Computed values

compound & symmetry & theory & result \\
\hline
CoAl$_{2}$ & Fd$\bar{3}$m & r²SCAN & absorptive part of the interband relative permittivity at 3 eV 12; absorptive part of the interband relative permittivity at 5 eV 11 \\
ScZr$_{5}$ & Cmmm & r²SCAN & absorptive part of the interband relative permittivity at 3 eV 15; absorptive part of the interband relative permittivity at 5 eV 6.3 \\
Sr$_{4}$MgNb$_{3}$O$_{12}$ & Im$\bar{3}$m & r²SCAN & absorptive part of the interband relative permittivity at 3 eV 0.05; absorptive part of the interband relative permittivity at 5 eV 4.0 \\
Y$_{2}$NiSn$_{3}$ & Cm & r²SCAN & absorptive part of the interband relative permittivity at 3 eV 15; absorptive part of the interband relative permittivity at 5 eV 8.7 \\
SrNi$_{2}$RuGa$_{4}$ & R$\bar{3}$m & r²SCAN & absorptive part of the interband relative permittivity at 3 eV 7.6; absorptive part of the interband relative permittivity at 5 eV 8.8 \\
AuSiTe & C2/m & r2SCAN+rVV10 & absorptive part of the interband relative permittivity at 0.5 eV 16; absorptive part of the interband relative permittivity at 0.75 eV 7.7; absorptive part of the interband relative permittivity at 1 eV 1.4; absorptive part of the interband relative permittivity at 1.25 eV 2.0; absorptive part of the interband relative permittivity at 1.5 eV 3.6; absorptive part of the interband relative permittivity at 2 eV 10 \\
Y$_{2}$Pd$_{3}$PtGa$_{4}$ & P$\bar{4}$m2 & r²SCAN & absorptive part of the interband relative permittivity at 0.5 eV 96; absorptive part of the interband relative permittivity at 0.75 eV 59; absorptive part of the interband relative permittivity at 1 eV 37; absorptive part of the interband relative permittivity at 1.25 eV 25; absorptive part of the interband relative permittivity at 1.5 eV 17; absorptive part of the interband relative permittivity at 2 eV 10 \\
ordered Hf$_{4.5}$Ti$_{0.5}$In & P4/mmm & r²SCAN & absorptive part of the interband relative permittivity at 3 eV 13; absorptive part of the interband relative permittivity at 5 eV 8.5 \\